DFT results

DFT (LDA) run on LiRuO3 in Pnma (remark: doubtful: it includes the strain energy of another functional's geometry) finished: E_f = -1.72 eV per atom